InGaZnO₄ (IGZO) (space group P2/m), gold-for-gallium substitution, no cation disorder, net spin moment per supercell 0 μB in charge state 0 and 1 μB in charge state -1 by r²SCAN (remark: such values missed their lab check) -> relaxation energy (charge 0, from the geometry of charge -1) 0.93 eV, Huang Rhys factor (charge 0, from the geometry of charge -1) 45, effective phonon energy (charge 0, along the 0/-1 configuration coordinate) 16 meV, effective phonon energy (charge -1, along the 0/-1 configuration coordinate) 15 meV, emission width at 0 K (hole capture at charge -1) 0.37 eV
AlCu (space group C2/m), randomly distributed Cu vacancies, 3.0 defects per 100 lattice sites, i.e. 6% of the Cu sublattice by GGA-PBEsol -> typical distance from Cu to the nearest Cu 2.53 Å, typical distance from Cu to the nearest Al 2.47 Å, typical distance from Al to the nearest Al 2.84 Å
antipolar orthorhombic (Pbca) ZrO2 with Ba on 3.12% of the cation sites and compensating vacancies on 1.56% of the O sites, clamped to the polar phase's (111) plane at -2% biaxial strain, in its own lowest orientation, one quasi-random Zr31BaO63 cell by r²SCAN+rVV10 (remark: not checked against measurements) -> shortest edge of the pseudocubic cell 5.009 Å, middle edge of the pseudocubic cell 5.084 Å, longest edge of the pseudocubic cell 5.244 Å
layer-ordered Zr-doped m-HfO₂ (P21/c, 25% of cations, consecutive cation planes filled in turn normal to the polar phase's a direction), variable-cell relaxation to zero stress, Hf₂₄Zr₈O₆₄ supercell by r²SCAN+rVV10 (remark: not checked against measurements) -> energy relative to the polar Pca21 phase -41.5 meV per formula unit
Al2O3 (space group R-3c), corundum-type structure, in tension along [0001], other stresses relaxed by r²SCAN -> stiffness of the softest long-wavelength acoustic wave (at 10% tensile strain) 53.0 GPa, stiffness of the softest long-wavelength acoustic wave (at 12.5% tensile strain) 24.6 GPa
alpha-quartz silicon dioxide (space group P3₂21), aluminum-for-silicon substitution, charge -1, atom: O with 1 Si at 1.58 Å and 1 Al at 1.73 Å, 1.7 Å from the defect by r²SCAN ΔSCF (remark: such values missed their lab check; r2SCAN's shift here is over 100% off that measured for like bonds) -> core-level O 1s binding-energy shift (relative to the perfect crystal) -2.33 eV, initial-state part of the O 1s shift (relative to the perfect crystal) -2.22 eV, final-state (screening) part of the O 1s shift (relative to the perfect crystal) -0.11 eV
SiCl₄ on a Si(100)-(2×1) slab whose dimers each hold one OH and one H, with all OH on the same side of the row, intact molecule, surface coverage 0.85 nm^-2 by CCSD(T)-corrected RPA+rSE//r²SCAN+rVV10 (remark: not checked against measurements) -> adsorption energy (negative if bound) -0.35 eV
pristine TiN(100), reaction Mo(PhEt)2 → Mo(PhEt)* + PhEt* (Mo(PhEt)2 = bis(ethylbenzene)molybdenum) at a full inhibitor layer of acetic acid (bound by AcOH → C2H3O2* + ½ H2; 5.6 per nm²), less one molecule per cell,, in-plane cell area 1.78 nm² by r²SCAN+rVV10 (remark: not checked against measurements) -> reaction energy (from the separated reactants to the adsorbed products) -0.99 eV
monoclinic zirconium oxide (space group P2₁/c), chlorine-for-oxygen substitution, net charge +1, at the O lattice position having 3 Zr atoms 2.05 to 2.16 Å away by r²SCAN (remark: such values missed their lab check, which had only other elements) -> initial-state Zr 3d binding-energy shift from the perfect crystal (mean over 2 atoms 2.4 Å from the defect's centre) 0.24 eV, initial-state Zr 3d binding-energy shift from the perfect crystal (one atom 2.6 Å from the defect's centre) 0.40 eV, initial-state Zr 3d binding-energy shift from the perfect crystal (one atom 3.1 Å from the defect's centre) 0.19 eV, initial-state Zr 3d binding-energy shift from the perfect crystal (one atom 3.3 Å from the defect's centre) 0.22 eV, initial-state Zr 3d binding-energy shift from the perfect crystal (one atom 3.5 Å from the defect's centre) 0.27 eV
RhAl (rhodium aluminide) (space group Pm3̄m), freestanding 0.63 nm thick membrane with (110) surface orientation, made, 3 monolayers by RPBE on rescaled r²SCAN geometries (remark: not checked against measurements) -> excess energy over the bulk crystal (0 K) 0.451 eV/atom, excess energy per nominal surface area (0 K) 1.68 J/m²
amorphous ternary oxide containing indium and gallium in a mole ratio of 1 to 1, O atom (bonded to 4 In; 3.06 Å from the defect) at an O vacancy (charge 0; the missing O was bonded to 1 In and 2 Ga; nearest metals Ga at 1.6 Å, In at 1.6 Å, Ga at 2.7 Å, Ga at 3.0 Å and In at 3.2 Å) by r²SCAN (remark: not checked against measurements; a learned potential made the glass; with the core hole its sign may differ) -> initial-state O 1s binding-energy shift (relative to its element's mean in the defect-free film) -0.56 eV, initial-state O 1s binding-energy shift (relative to the same atom without the defect) -0.34 eV
initially bare amorphous HfO₂ slab with 2.5 O/nm² removed and 2 Cl added in place of each, 1.20 nm² slab cell by r²SCAN+rVV10 (remark: a rebuilt layer, which a real surface needn't reach; from a provisional projection; one patch of a glass that a learned potential made) -> mean ICOHP of the intact back bonds to O before the modification (surface Hf bonded to 1 Cl of the added atoms) -4.60 eV, mean ICOHP of the intact back bonds to O after the modification (surface Hf bonded to 1 Cl of the added atoms) -4.60 eV
CH adsorbed on Si-terminated ZrSi2(021) (axes c < a < b) by r²SCAN+rVV10//rev-vdW-DF2 (remark: the same calculation in rev-vdW-DF2 missed its lab check) -> formation energy (against CH4(g) and H2(g)) 0.73 eV
reaction [MoO₂F₂(OH)]⁻ + H₂O ⇌ [MoO₃F₂(H₂O)]²⁻ + H⁺ in aqueous solution by DLPNO-CCSD(T)/CBS//B3LYP-D4 plus ωB97M-V/SMD solvation with no outer waters and a literature proton hydration energy (remark: the same calculation in ωB97M-V/SMD missed its lab check; the method's mean absolute error on like measurements is 4.4 log units) -> pKa at 25 °C 12.8
dicobalt hexacarbonyl tert-butylacetylene adsorbed on Ru(0001), with a quarter layer of O in hcp hollows (2×2), coverage 0.57 per nm², reacted: split into Co2C12H9O6 (on O and Ru) and H (on Ru), 1 C-H bond opened by vdW-DF2 (remark: not checked against measurements; other products may be lower) -> reactive adsorption energy from the gas (negative if exothermic) -0.66 eV
Σ35 (513)[11-2] symmetric tilt grain boundary in CsCl-type NiAl by GGA-PBEsol (remark: not checked against measurements) -> grain boundary energy 1.228 J/m²
gas-phase dissociation ZnMe(SMe) → Zn(SMe) + CH3 by PBE0-D3(BJ)//ωB97X-D3(BJ) (remark: not checked against measurements) -> bond dissociation energy at 0 K 2.99 eV
cyclo[C(CH₃)CH₂CH₂CH₂CHCH]_ads → cyclo[C(CH₃)CH₂CH₂CHCHCH]_ads + H_ads at the molybdenum (110) surface by RPBE//rev-vdW-DF2 (remark: not checked against measurements) -> reaction energy (each species adsorbed separately) -0.50 eV
fluorinated β-Ga₂O₃(010) with 11.6 F/nm², reaction Ga(py)* + pyridine(g) → Ga(py)2* (py = pyridine) at a top Ga atom (originally bonded to 3 F and 2 O), 1.37 nm² slab cell by HSE06-D3(BJ)//r²SCAN+rVV10 (remark: not checked against measurements; a state may be metastable; crowded by its periodic images; the surface is metastable, as it has a lower form) -> reaction energy of the ligand's uptake -0.17 eV
gas-phase dissociative electron attachment e⁻ + HfCp(NH2)2 → HfCp(NH2) + NH2⁻ by B2GP-PLYP-D3(BJ)//ωB97X-D3(BJ) (remark: not checked against measurements) -> thermochemical threshold energy at 0 K 3.82 eV
gaseous As(SiMe3)Cl2⁻, doublet, anion of: dichloro(trimethylsilyl)arsine by ωB97X-D3(BJ) -> lowest Hirshfeld spin population on one Cl atom 0.07, highest Hirshfeld spin population on one Cl atom 0.08
CH₂CHCC(a) → CHCHCC(a) + H(a) on IrAl(110)-Al/Ir by r²SCAN+rVV10//rev-vdW-DF2 (remark: the same calculation in rev-vdW-DF2 missed its lab check) -> activation barrier from the adsorbed reactant 0.39 eV
the reaction CH3N(CH)CH3* → CH3N(C)CH3* + H* on Cu(111) by rev-vdW-DF2 -> C-H distance in the transition state (breaking bond) 1.54 Å, magnitude of the transition state's imaginary frequency (rigid slab) 814 cm-1, net Bader charge on the adsorbate in the transition state -0.31 e, zero-point correction to the forward barrier -0.17 eV
amorphous ternary oxide containing indium and zinc in a mole ratio of 1 to 1, In atom (neighbours O at 2.08, 2.12, 2.12, 2.13 and 2.25 Å; nearest metal In at 3.20 Å; 4.37 Å from the defect) at an O vacancy (charge +1; the missing O was bonded to 3 In; nearest metals In at 2.2 Å, In at 2.2 Å, In at 2.4 Å, Zn at 3.2 Å and Zn at 3.4 Å) by HSE06 on r²SCAN geometries (remark: a learned potential made the glass; it may ionize in a larger cell; this form is never the stable one in HSE06) -> net s spin on the atom (in its PAW sphere) 0.004 electrons, net p spin on the atom (in its PAW sphere) 0.002 electrons, net d spin on the atom (in its PAW sphere) 0.001 electrons